Calculated properties

We ran GGA-PBEsol on TlAu₃S₂ in P-3m1, No. 164 and found that its bulk modulus is 23 GPa.
When the (103) surface of RbAgCdTe2 in Pnma is calculated with r²SCAN+rVV10, the surface energy is 0.40 J/m².
We ran r²SCAN+rVV10 on CsRbMgCd₂Te₄ in Ima2, No. 46 and found that its volume is 36.8 Å³ per atom.
When C₂H₆B₂F₂ in P-1, No. 2 (gap: G0W0) is calculated with derived from HSE06, and from the Bethe-Salpeter equation (on r²SCAN's bands, from G0W0's gap), with any spin-orbit correction, the photon energy of the first bright exciton, with its try's spin-orbit shift is 7.29 eV.